Within r2SCAN with half a core hole, an O atom (neighbours Zn at 1.94 Å (which has 4 O), Zn at 2.04 Å (4 O), In at 2.16 Å (5 O), In at 2.17 Å (6 O); 3.98 Å from the defect) at an O vacancy (charge 0; the missing O was bonded to 1 In, 1 Ga and 1 Zn; nearest metals Zn at 1.6 Å, Ga at 1.9 Å, In at 1.9 Å, Ga at 2.6 Å and Ga at 3.0 Å) in amorphous InGaZnO4 (remark: such values missed their lab check; a learned potential made the glass) is found to have a chemical shift of the O K absorption edge onset vs. the same atom with the defect absent of 0.04 eV and a ΔE_centroid (O K-edge XAS, relative to the same atom without the defect) of 0.08 eV.